r2SCAN+rVV10 gives Co(C4H6N8)(N3)2 in P-1 a NN C–H separation of 1.08 Å, a minimum N–N interatomic distance of 1.17 Å, a NN C–N separation of 1.32 Å and a NN Co–N separation of 2.09 Å.
DFT (r2SCAN) predicts that MgRu2Si in No. 225 has a NN Mg–Ru separation of 2.58 Å and a NN Ru–Si separation of 2.58 Å.
r2SCAN+rVV10 gives BrPa2Se4 in No. 46 a NN Pa–Se separation of 2.77 Å and a NN Pa–Br separation of 2.94 Å.
DFT (r2SCAN) predicts that AuSc2Zn3 in No. 69 has a minimum Zn–Zn interatomic distance of 2.47 Å, a NN Au–Zn separation of 2.58 Å, a NN Sc–Zn separation of 2.94 Å and a NN Sc–Au separation of 2.97 Å.
r2SCAN+rVV10 gives At6Fr2NaSc in No. 225 a NN Sc–At separation of 2.97 Å, a NN Na–At separation of 3.16 Å and a NN Fr–At separation of 4.33 Å.
DFT (r2SCAN) predicts that BaMn2P2 in I4/mmm has a NN Mn–P separation of 2.44 Å and a NN Ba–P separation of 3.43 Å.
r2SCAN+rVV10 predicts that AsBa2 in No. 36 has a NN Ba–As separation of 3.29 Å.
DFT (r2SCAN) gives In5Pd3Y2 in No. 36 a NN Pd–In separation of 2.72 Å and a NN Y–Pd separation of 2.90 Å.
DFT (r2SCAN) predicts that BaLi3N3Tc in No. 148 has a NN Tc–N separation of 1.87 Å, a NN Li–N separation of 2.09 Å and a NN Ba–N separation of 2.79 Å.
r2SCAN+rVV10 gives AgCl3HRb in No. 12 a NN H–Cl separation of 1.31 Å, a NN Ag–Cl separation of 2.34 Å and a NN Rb–Cl separation of 3.25 Å.
DFT (r2SCAN) gives Pd3Pt12W in No. 123 a minimum Pt–Pt interatomic distance of 2.73 Å, a NN W–Pt separation of 2.73 Å and a NN Pd–Pt separation of 2.77 Å.
DFT (r2SCAN) gives NaCmNb4O12 in I4/mmm a NN Nb–O separation of 1.92 Å, a closest curium–oxygen separation of 2.62 Å and a NN Na–O separation of 2.70 Å.
r2SCAN+rVV10 gives C14H18I2N2P2 in No. 4 a NN C–H separation of 1.08 Å, a minimum C–C interatomic distance of 1.37 Å, a NN C–N separation of 1.46 Å, a NN P–N separation of 1.63 Å, a NN C–P separation of 1.78 Å and a NN P–I separation of 2.55 Å.
r2SCAN+rVV10 predicts that C6H2Br2ClF in No. 14 has a NN C–H separation of 1.08 Å, a NN C–F separation of 1.34 Å, a minimum C–C interatomic distance of 1.38 Å, a NN C–Cl separation of 1.72 Å and a NN C–Br separation of 1.89 Å.
r2SCAN+rVV10 gives NbS8TaW2 in No. 25 a NN W–S separation of 2.41 Å, a NN Ta–S separation of 2.44 Å and a NN Nb–S separation of 2.45 Å.
DFT (r2SCAN) gives Ca3Pd2Zn2 in No. 57 a NN Pd–Zn separation of 2.58 Å, a NN Ca–Zn separation of 3.00 Å and a NN Ca–Pd separation of 3.01 Å.
DFT (r2SCAN) gives Ga5Pt4Y2 in No. 69 a NN Pt–Ga separation of 2.50 Å, a minimum Ga–Ga interatomic distance of 2.65 Å and a NN Y–Pt separation of 3.05 Å.
DFT (r2SCAN) predicts that Am3O3S in R-3 has a NN Am–O separation of 2.32 Å and a NN Am–S separation of 2.95 Å.
DFT (r2SCAN) predicts that CdDy2Ge2 in No. 127 has a minimum Ge–Ge interatomic distance of 2.49 Å, a NN Cd–Ge separation of 2.90 Å and a NN Dy–Ge separation of 2.93 Å.
DFT (r2SCAN) gives V3RuRh2 in Cmmm a NN V–Ru separation of 2.60 Å and a NN V–Rh separation of 2.62 Å.
r2SCAN+U+rVV10 predicts that Rb4NaCr3Br12 in Im-3m has a NN Cr–Br separation of 2.49 Å, a NN Na–Br separation of 2.80 Å and a NN Rb–Br separation of 3.74 Å.
DFT (r2SCAN) gives Hf2Rh9Sn in No. 123 a NN Hf–Rh separation of 2.76 Å, a minimum Rh–Rh interatomic distance of 2.76 Å and a NN Rh–Sn separation of 2.77 Å.
r2SCAN+U predicts that Cu3Ni4O12Zn in No. 204 has a NN Cu–O separation of 1.84 Å, a NN Ni–O separation of 1.91 Å and a NN Zn–O separation of 2.51 Å.
DFT (r2SCAN) gives Ti3Cu4In2 in P-3m1 a minimum Cu–Cu interatomic distance of 2.49 Å, a NN Ti–Cu separation of 2.61 Å and a NN Cu–In separation of 2.64 Å.
DFT (r2SCAN) gives BGaTa2 in No. 194 a NN Ta–B separation of 2.22 Å and a NN Ta–Ga separation of 2.81 Å.
r2SCAN+rVV10 gives C9H10N6O9Zn in No. 2 a NN Zn–O separation of 2.03 Å.
DFT (r2SCAN) gives CoKN3Np in No. 2 a NN Co–N separation of 1.84 Å, a NN Np–N separation of 2.01 Å and a NN K–N separation of 2.95 Å.
r2SCAN+U+rVV10 predicts that Br12Mn3NaRb4 in No. 229 has a NN Mn–Br separation of 2.54 Å, a NN Na–Br separation of 2.80 Å and a NN Rb–Br separation of 3.78 Å.
DFT (r2SCAN) gives CrN6Ti5 in No. 12 a NN Cr–N separation of 2.07 Å and a NN Ti–N separation of 2.08 Å.
DFT (r2SCAN) gives BaPdPtSn2 in No. 129 a NN Pd–Sn separation of 2.70 Å, a NN Pt–Sn separation of 2.71 Å and a NN Ba–Pd separation of 3.54 Å.
r2SCAN+U+rVV10 gives LiV3Cl8 in R-3m a NN V–Cl separation of 2.44 Å and a NN Li–Cl separation of 2.52 Å.
DFT (r2SCAN) predicts that Ca2CuSi3Zn4 in No. 115 has a NN Zn–Si separation of 2.41 Å, a NN Cu–Zn separation of 2.47 Å and a NN Ca–Si separation of 3.10 Å.